With DD-PBE0 on HSE06 geometries, we obtain for a Ni interstitial (Niᵢ) in 4H-silicon carbide (P6₃mc, #186) (4H polytype, charge +1, spin 1/2, about Cs symmetry) a combined contribution of all carbon atoms to the net spin magnetisation of 0.43 electrons, a combined contribution of all nickel atoms to the net spin magnetisation of 0.52 electrons and a combined contribution of all silicon atoms to the net spin magnetisation of 0.06 electrons.